First-principles data

| formula | symmetry | method | result |
|---|---|---|---|
| Ca2YPt4Ge3 | No. 115 | DFT (r2SCAN) | imaginary part of the dielectric constant due to interband transitions at 3 eV 12; imaginary part of the dielectric constant due to interband transitions at 5 eV 7.0 |
| Pd4InAl3 | No. 146 | DFT (r2SCAN) | imaginary part of the dielectric constant due to interband transitions at 3 eV 13; imaginary part of the dielectric constant due to interband transitions at 5 eV 6.3 |
| Ba2AgBi3 | Pmm2 | r2SCAN+rVV10 | imaginary part of the dielectric constant due to interband transitions at 0.5 eV 13; imaginary part of the dielectric constant due to interband transitions at 0.75 eV 12; imaginary part of the dielectric constant due to interband transitions at 1 eV 17; imaginary part of the dielectric constant due to interband transitions at 1.25 eV 20; imaginary part of the dielectric constant due to interband transitions at 1.5 eV 17; imaginary part of the dielectric constant due to interband transitions at 2 eV 17 |
| ε-NbN | - | DFT (r2SCAN) | imaginary part of the dielectric constant due to interband transitions at 3 eV 7.9; imaginary part of the dielectric constant due to interband transitions at 5 eV 5.0 |
| TiNiAs | Pnma | DFT (r2SCAN) | imaginary part of the dielectric constant due to interband transitions at 3 eV 14; imaginary part of the dielectric constant due to interband transitions at 5 eV 8.8 |
| RhPtGa4 | No. 123 | DFT (r2SCAN) | imaginary part of the dielectric constant due to interband transitions at 3 eV 8.7; imaginary part of the dielectric constant due to interband transitions at 5 eV 4.1 |
| YScIn | No. 194 | DFT (r2SCAN) | imaginary part of the dielectric constant due to interband transitions at 0.5 eV 20; imaginary part of the dielectric constant due to interband transitions at 0.75 eV 20; imaginary part of the dielectric constant due to interband transitions at 1 eV 26; imaginary part of the dielectric constant due to interband transitions at 1.25 eV 29; imaginary part of the dielectric constant due to interband transitions at 1.5 eV 25; imaginary part of the dielectric constant due to interband transitions at 2 eV 15 |
| AgAl6 | R-3m | DFT (r2SCAN) | imaginary part of the dielectric constant due to interband transitions at 3 eV 8.8; imaginary part of the dielectric constant due to interband transitions at 5 eV 1.9 |
| WMo5Rh6 | Cmmm | DFT (r2SCAN) | imaginary part of the dielectric constant due to interband transitions at 3 eV 29; imaginary part of the dielectric constant due to interband transitions at 5 eV 11 |
| La3Cu9In2 | Immm | DFT (r2SCAN) | imaginary part of the dielectric constant due to interband transitions at 3 eV 9.9; imaginary part of the dielectric constant due to interband transitions at 5 eV 6.1 |
| La2Ir3Al5 | No. 72 | DFT (r2SCAN) | imaginary part of the dielectric constant due to interband transitions at 3 eV 14; imaginary part of the dielectric constant due to interband transitions at 5 eV 10 |
| Sc2ZnGa9 | P4/mmm | DFT (r2SCAN) | imaginary part of the dielectric constant due to interband transitions at 0.5 eV 139; imaginary part of the dielectric constant due to interband transitions at 0.75 eV 90; imaginary part of the dielectric constant due to interband transitions at 1 eV 80; imaginary part of the dielectric constant due to interband transitions at 1.25 eV 63; imaginary part of the dielectric constant due to interband transitions at 1.5 eV 59; imaginary part of the dielectric constant due to interband transitions at 2 eV 34 |
| CuP | No. 63 | DFT (r2SCAN) | imaginary part of the dielectric constant due to interband transitions at 3 eV 8.7; imaginary part of the dielectric constant due to interband transitions at 5 eV 13 |
| Cr2Ni9Rh | No. 123 | DFT (r2SCAN) | imaginary part of the dielectric constant due to interband transitions at 0.5 eV 102; imaginary part of the dielectric constant due to interband transitions at 0.75 eV 70; imaginary part of the dielectric constant due to interband transitions at 1 eV 62; imaginary part of the dielectric constant due to interband transitions at 1.25 eV 49; imaginary part of the dielectric constant due to interband transitions at 1.5 eV 37; imaginary part of the dielectric constant due to interband transitions at 2 eV 24 |
| PdAuSi | No. 216 | DFT (r2SCAN) | imaginary part of the dielectric constant due to interband transitions at 0.5 eV 47; imaginary part of the dielectric constant due to interband transitions at 0.75 eV 12; imaginary part of the dielectric constant due to interband transitions at 1 eV 5.1; imaginary part of the dielectric constant due to interband transitions at 1.25 eV 2.9; imaginary part of the dielectric constant due to interband transitions at 1.5 eV 1.9; imaginary part of the dielectric constant due to interband transitions at 2 eV 1.8 |
| Pr9Sb5O5 | No. 85 | r2SCAN+rVV10 | imaginary part of the dielectric constant due to interband transitions at 3 eV 8.4; imaginary part of the dielectric constant due to interband transitions at 5 eV 8.0 |
| Mn6CoNi | P4/mmm | DFT (r2SCAN) | imaginary part of the dielectric constant due to interband transitions at 3 eV 19; imaginary part of the dielectric constant due to interband transitions at 5 eV 7.3 |
| Y2BC2 | I4/mmm | DFT (r2SCAN) | imaginary part of the dielectric constant due to interband transitions at 3 eV 5.7; imaginary part of the dielectric constant due to interband transitions at 5 eV 5.7 |
| Y2Mg2Cu | Ibam | DFT (r2SCAN) | imaginary part of the dielectric constant due to interband transitions at 0.5 eV 86; imaginary part of the dielectric constant due to interband transitions at 0.75 eV 56; imaginary part of the dielectric constant due to interband transitions at 1 eV 42; imaginary part of the dielectric constant due to interband transitions at 1.25 eV 38; imaginary part of the dielectric constant due to interband transitions at 1.5 eV 29; imaginary part of the dielectric constant due to interband transitions at 2 eV 18 |
| CaLaIn2 | I4/mmm | DFT (r2SCAN) | imaginary part of the dielectric constant due to interband transitions at 0.5 eV 47; imaginary part of the dielectric constant due to interband transitions at 0.75 eV 30; imaginary part of the dielectric constant due to interband transitions at 1 eV 46; imaginary part of the dielectric constant due to interband transitions at 1.25 eV 27; imaginary part of the dielectric constant due to interband transitions at 1.5 eV 25; imaginary part of the dielectric constant due to interband transitions at 2 eV 18 |
| Ni3Cu2Al2 | C2/m | DFT (r2SCAN) | imaginary part of the dielectric constant due to interband transitions at 3 eV 8.9; imaginary part of the dielectric constant due to interband transitions at 5 eV 10 |
| TaNbWRu | F-43m | DFT (r2SCAN) | imaginary part of the dielectric constant due to interband transitions at 0.5 eV 26; imaginary part of the dielectric constant due to interband transitions at 0.75 eV 50; imaginary part of the dielectric constant due to interband transitions at 1 eV 51; imaginary part of the dielectric constant due to interband transitions at 1.25 eV 49; imaginary part of the dielectric constant due to interband transitions at 1.5 eV 49; imaginary part of the dielectric constant due to interband transitions at 2 eV 45 |
| Ca7Tl3N2 | Cmmm | DFT (r2SCAN) | imaginary part of the dielectric constant due to interband transitions at 3 eV 6.7; imaginary part of the dielectric constant due to interband transitions at 5 eV 4.7 |
| LiPdAu2O4 | No. 12 | DFT (r2SCAN) | imaginary part of the dielectric constant due to interband transitions at 3 eV 6.8; imaginary part of the dielectric constant due to interband transitions at 5 eV 8.7 |
| LaY2P | No. 166 | r2SCAN+rVV10 | imaginary part of the dielectric constant due to interband transitions at 0.5 eV 56; imaginary part of the dielectric constant due to interband transitions at 0.75 eV 40; imaginary part of the dielectric constant due to interband transitions at 1 eV 31; imaginary part of the dielectric constant due to interband transitions at 1.25 eV 20; imaginary part of the dielectric constant due to interband transitions at 1.5 eV 16; imaginary part of the dielectric constant due to interband transitions at 2 eV 9.2 |
| Y2IrCu2 | No. 12 | DFT (r2SCAN) | imaginary part of the dielectric constant due to interband transitions at 3 eV 13; imaginary part of the dielectric constant due to interband transitions at 5 eV 6.3 |
| Ca2Sn3 | No. 64 | DFT (r2SCAN) | imaginary part of the dielectric constant due to interband transitions at 3 eV 15; imaginary part of the dielectric constant due to interband transitions at 5 eV 5.4 |
| Zn3Al2 | No. 166 | DFT (r2SCAN) | imaginary part of the dielectric constant due to interband transitions at 3 eV 11; imaginary part of the dielectric constant due to interband transitions at 5 eV 1.7 |
| NbAs | No. 63 | DFT (r2SCAN) | imaginary part of the dielectric constant due to interband transitions at 3 eV 16; imaginary part of the dielectric constant due to interband transitions at 5 eV 14 |
| BaMg3Ag | P21/m | DFT (r2SCAN) | imaginary part of the dielectric constant due to interband transitions at 3 eV 6.3; imaginary part of the dielectric constant due to interband transitions at 5 eV 1.8 |
| La2Mg4NiRu | Amm2 | DFT (r2SCAN) | imaginary part of the dielectric constant due to interband transitions at 0.5 eV 66; imaginary part of the dielectric constant due to interband transitions at 0.75 eV 47; imaginary part of the dielectric constant due to interband transitions at 1 eV 34; imaginary part of the dielectric constant due to interband transitions at 1.25 eV 34; imaginary part of the dielectric constant due to interband transitions at 1.5 eV 27; imaginary part of the dielectric constant due to interband transitions at 2 eV 20 |
| Sc7Sn3C2 | Cmmm | DFT (r2SCAN) | imaginary part of the dielectric constant due to interband transitions at 3 eV 15; imaginary part of the dielectric constant due to interband transitions at 5 eV 9.5 |